{"compound": "pristine In0.5Ga0.5As (110) facet", "system": "F atom (in F2N; bonded to N; one of 2 alike) of reacted NF3 (split into F2N (on As) and F (on Ga and In)), coverage = 0.69/nm2", "method": "r2SCAN ΔSCF on r2SCAN+rVV10 geometries", "remark": "its lab check passed, but had no case like this; the alloy is an ordered stand-in; other products may be lower; less sure, as electrons probably drifted into a level that the hole pulls down", "F 1s BE (vs. E_vac of the adsorbate-free surface, one-point calibration to experiment) [eV]": 690.46}
{"compound": "pristine (-111) facet of monoclinic-phase HfO2", "system": "ordered monolayer of the carboxylic acid C7H5F9O2 (R-COOH → RCOO* + H*, R = 1H,1H,2H,2H-perfluorohexyl, H* on a surface anion), molecular coverage 3.44 nm⁻², 3 per periodic cell", "method": "r2SCAN+rVV10 on rev-vdW-DF2 geometries", "remark": "this kind of calculation missed its lab check; such changes were mostly too negative", "change in work function after coating, taken as the vacuum-level step with band bending neglected [eV]": -0.75}
{"compound": "SiH3SiH2 adsorbed on the CO-precovered Si-terminated Mo3Si(110) surface (3.0 CO/nm²)", "system": "surface cell area 1.35 nm²", "method": "rev-vdW-DF2", "remark": "an adsorbate has partly split", "q_ads (Bader) [e]": -0.37, "ΔΦ_ads [eV]": -0.21, "upper end of the adsorbate's harmonic vibrational spectrum [cm^-1]": 2144}
{"compound": "near-interface H interstitial at Si3N4 on GaN(1-100)", "system": "4.6 Å into the amorphous Si3N4 from interface 2, bonded to 1 N at charge +1, bonded to 1 Si at charge -1, Fermi level at the VBM of GaN, against H2 molecules", "method": "HISS", "remark": "one site in one model; not checked against measurements", "formation energy of the +1 charge state [eV]": -3.77, "formation energy of the 0 charge state [eV]": 2.91, "formation energy of the -1 charge state [eV]": 4.83}
{"compound": "product complex of the gas-phase protolysis Pt(CH3)3Cp + HI → Pt(CH3)3I + CpH", "system": "multiplicity: singlet", "method": "r2SCAN-D4//ωB97X-D3(BJ)", "remark": "not checked against measurements", "enthalpy change from the free reactants at 298 K [kJ/mol]": -61.5}
{"compound": "sapphire (aluminum oxide)", "system": "complex of lanthanum on the aluminum site and fluorine on the oxygen site, charge +1, atom: F with 3 Al at 1.92 to 2.17 Å and 1 La at 2.57 Å, part of the defect", "method": "r2SCAN", "F Bader charge q (ground state) [e]": -0.92}
{"compound": "polar orthorhombic (Pca21) Hf0.25Zr0.75O2 with Al on 6.25% of the cation sites and compensating vacancies on 1.56% of the O sites", "system": "stress-free, one quasi-random Zr23Hf7Al2O63 cell, single domain, axis 1 the long one and 3 along the polarization as counted from fluorite", "method": "LDA", "remark": "not checked against measurements", "C11 [GPa]": 349, "C22 [GPa]": 394, "C33 [GPa]": 395, "C23 [GPa]": 137, "C13 [GPa]": 113, "C12 [GPa]": 143}
{"compound": "c-indium(III) oxide", "system": "phosphorus on the oxygen site, 1E20 defects/cm3 of charge +3, P shifted off its lattice site (interstitial-like, adjacent vacancy), phonon scattering by carriers not included", "method": "HSE06 (partly with r2SCAN force constants) + T-matrix and Boltzmann transport", "remark": "the same calculation in r2SCAN missed its lab check on dopants that give free carriers; the defect's scattering is probably a little low", "average rate of phonon scattering by defects at 0.5 THz [ns⁻¹]": 0.30, "average rate of phonon scattering by defects at 1 THz [ns⁻¹]": 5.8, "average rate of phonon scattering by defects at 1.5 THz [ns⁻¹]": 52, "average rate of phonon scattering by defects at 2 THz [ns⁻¹]": 210, "average rate of phonon scattering by defects at 3 THz [ns⁻¹]": 180, "average rate of phonon scattering by defects at 4 THz [ns⁻¹]": 170}
{"compound": "bare C54-TiSi2(001)", "system": "O atom (bonded to C and Ti; one of 2 alike) of intact adsorbed Ti(OiPr)4, coverage 0.64 per nm²", "method": "PBEsol ΔSCF on r2SCAN+rVV10 geometries", "remark": "not checked against measurements; the thin slab distorts; the surface is metastable, as it has a lower form", "core-level O 1s binding-energy shift (relative to O bonded to C and Ti in gaseous Ti(OiPr)4, after adding the adsorbate-free surface's work function) [eV]": -1.64}
{"compound": "cubic ordered ZnSe0.25S0.75", "space_group": "No. 215", "system": "potassium on the zinc site, ordered alloy, at the chemical-potential limit that minimizes the defect formation energy, μ_K = -2.18 eV and μ_Zn = -1.56 eV referenced to the elements", "method": "r2SCAN with HSE06 band edges + a polaron self-interaction correction", "remark": "not converged with the cell's size; not checked against measurements", "E_form at the VBM (q = 0) [eV]": 2.74}
{"compound": "bixbyite yttria", "system": "complex of interstitial oxygen and a hydrogen interstitial defect, charge +1, C1 symmetry, local vibrational mode: the highest of 4, mainly a stretch of O-H", "method": "r2SCAN", "remark": "the structure may be metastable in r2SCAN", "KE(defect H)/KE(mode)": 0.94, "modal KE fraction (O neighbour, 0.99 Å from defect H)": 0.06, "angle of the mode eigenvector to a ⟨111⟩ axis at the defect's hydrogen atom [°]": 10}
{"compound": "ZrSiO4", "space_group": "I41/amd", "system": "Mn migration by the interstitial mechanism, path: the lowest for long-range travel along one line, charge +3", "method": "PBEsol", "remark": "the supercell may bias an open shell's anisotropy; not checked against measurements", "ΔP_min, lowest principal value of the transition-state elastic dipole tensor less the orientational average of the ground-state one (P > 0 for expansion) [eV]": -2.3, "intermediate principal value of the saddle-point elastic dipole tensor relative to the orientation-averaged ground state (positive = expansive) [eV]": 0.9, "largest eigenvalue of ΔPij = Pij(saddle) − ⟨Pij(ground state)⟩ averaged over orientations (positive for lattice expansion) [eV]": 3.0}
{"compound": "RhCl3F3 + HCl → RhCl4F2 + HF (gas-phase protonolysis)", "method": "ωB97X-D3(BJ)", "length of the newly formed H–F bond in the second product [Å]": 0.93, "Mayer bond order (MBO) of the newly formed H–F bond in the second product": 0.97}
{"compound": "a-Si3N4 surface at coverages of 4.3 nm⁻² for NH2 and 4.3 nm⁻² for NH", "system": "C atom (in C11H20O2; bonded to 4 C; C-C 1.53 to 1.57 Å) of reacted 2,2,6,6-tetramethyl-3,5-heptanedione (enol) (inserted into a surface Si-N bond), coverage = 0.43/nm2", "method": "r2SCAN ΔSCF on r2SCAN+rVV10 geometries", "remark": "not checked against measurements; one small patch, and a learned potential made the glass; the surface is metastable, as it has a lower form; other products may be lower", "core-level C 1s binding-energy shift (relative to C bonded to 4 C in gaseous Hthd, 1.53, 1.53, 1.54 and 1.54 Å from its heavy neighbours) [eV]": -1.70, "initial-state part of the C 1s shift (relative to C bonded to 4 C in gaseous Hthd, 1.53, 1.53, 1.54 and 1.54 Å from its heavy neighbours) [eV]": -0.69, "final-state (screening) part of the C 1s shift (relative to C bonded to 4 C in gaseous Hthd, 1.53, 1.53, 1.54 and 1.54 Å from its heavy neighbours) [eV]": -1.01}
{"compound": "h-BN", "space_group": "P63/mmc", "system": "C on N's site next to Si on B's site, at the measured lattice, charge 0, atom: C with 2 B at 1.47 Å and 1 Si at 1.64 Å, part of the defect", "method": "HSE06 ΔSCF on r2SCAN geometries", "remark": "such values missed their lab check", "C 1s XPS chemical shift vs. C on the N site (q = -1) [eV]": 1.93}
{"compound": "zinc interstitial in amorphous Zn2SiO4", "system": "+2 charge state, average over supercells", "method": "r2SCAN+rVV10 on r2SCAN geometries", "remark": "not checked against measurements; a learned potential made the glass", "migration barrier over 10 Å from the lowest-energy site [eV]": 1.91}
{"compound": "clean β-Ga2O3(010) slab", "system": "C atom (bonded to 3 F and C; C-F 1.32 to 1.41 Å, C-C 1.50 Å) of intact adsorbed hexafluoroacetylacetone (enol), coverage = 0.73/nm2", "method": "HSE06 ΔSCF on r2SCAN+rVV10 geometries", "remark": "not checked against measurements; the surface is metastable, as it has a lower form; at best metastable, as a reacted form is lower; a bond of the surface opens; less sure, as electrons probably drifted into a level that the hole pulls down", "ΔEB(C 1s) relative to the free Hhfac molecule's C bonded to 3 F and C (non-H neighbours at 1.34, 1.34, 1.34 and 1.52 Å) [eV]": -0.42}
{"compound": "4H-silicon carbide", "space_group": "No. 186", "system": "complex of an oxygen interstitial defect and beryllium on the silicon site, ground-state configuration in each charge state", "method": "r2SCAN", "remark": "not checked against measurements", "V_rel (q = 0) [Å³]": 5.1, "rate of change of formation energy with (001) in-plane biaxial tensile strain at charge 0 [meV/%]": -86, "strain sensitivity of the defect formation energy under [100] uniaxial tensile stress, signed minimum over orientations (q = 0) [meV/%]": -107, "dE_f/dε for uniaxial stress ∥ [100] (ε > 0 in tension, q = 0, max. over orientations) [meV/%]": 112}
{"compound": "H2 adsorbed on Al-terminated γ-TiAl(110) precovered with 7.3 I per nm²", "system": "1.37 nm² cell", "method": "rev-vdW-DF2", "remark": "this method missed its lab check on clean surfaces; the surface itself rearranges; the layer rearranges into a lower form than its reference; an adsorbed state may be short-lived; the search may have missed a lower arrangement of the layer; may include a further rebuilding of the surface", "adsorption energy (negative values indicate binding) [eV]": -0.05, "adsorption energy relative to that on the clean surface (positive = destabilized) [eV]": 0.00}
{"compound": "gaseous XeF3", "system": "name: xenon trifluoride", "method": "G0W0@ωB97X-D3(BJ)//ωB97X-D3(BJ)", "remark": "not checked against measurements", "binding energy of occupied level 7, counted from the highest, with levels of like energy grouped [eV]": 15.6, "binding energy of occupied level 8, counted from the highest, with levels of like energy grouped [eV]": 16.6, "binding energy of occupied level 9, counted from the highest, with levels of like energy grouped [eV]": 16.7, "binding energy of occupied level 10, counted from the highest, with levels of like energy grouped [eV]": 17.9, "binding energy of occupied level 11, counted from the highest, with levels of like energy grouped [eV]": 18.4, "binding energy of occupied level 12, counted from the highest, with levels of like energy grouped [eV]": 27.0}
{"compound": "iridium interstitial in amorphous Ga2O3", "system": "+2 charge state, average over supercells", "method": "HSE06 on r2SCAN geometries", "remark": "not checked against measurements; a learned potential made the glass; charge or spin leaves the guest in some cells; an electronic state is unsure; a lower path may be missing; the glass settles at the lowest site, which raises the barrier", "migration barrier over 10 Å from the lowest-energy site [eV]": 4.18}
{"compound": "HfO2 in the tetragonal P42/nmc phase with 6.25% yttrium and 3.12% molybdenum substitution on the cation sublattice", "system": "zero stress, one Hf29Y2MoO64 special quasirandom structure (SQS)", "method": "HSE06 on r2SCAN+rVV10 geometries", "remark": "not checked against measurements", "top of the occupied states relative to that of the polar Pca2_1 phase, anion-aligned [eV]": -0.12, "anion-aligned conduction band edge, with the polar Pca21 phase's conduction band edge as zero [eV]": 0.43}
{"compound": "hydroxylated rutile SnO2(110), with 4.7 terminal OH and 4.7 bridging OH per nm²", "system": "reaction O-H* + Sn(NEtMe)4 → O-Sn(NEtMe)3* + HNEtMe (first ligand exchange), 1.29 nm² cell", "method": "RPBE//r2SCAN+rVV10", "remark": "r2SCAN+rVV10 missed its lab check on barriers; a barrierless path may exist; a lower path may exist; crowded by its periodic images; other bonds change too; sensitive to the slab's thickness", "ΔE‡ (from the adsorbed state) [eV]": 0.06, "ETS relative to separated reactants [eV]": 0.82, "Ea,rev (from adsorbed products) [eV]": 0.38}
{"compound": "polar orthorhombic (Pca21) ZrO2 with Ga on 6.25% of the cation sites and compensating vacancies on 1.56% of the O sites", "system": "(001) film at -3% biaxial strain, one quasi-random Zr30Ga2O63 cell, uniform polarization reversal through the tetragonal structure", "method": "PBEsol", "remark": "not checked against measurements", "polarisation switching barrier [meV per formula unit]": 52.0, "end-point energy difference of the switching path (final minus initial) at fixed dopant arrangement [meV per formula unit]": 37.9, "c-axis spontaneous polarization, half the polarization change on switching [μC/cm2]": 54.8}